Task: estimate the r²SCAN+D3(BJ) result for tetragonal ordered Ta2Se0.75S0.25 (#107).
Answer: atomic volume 18 A^3/atom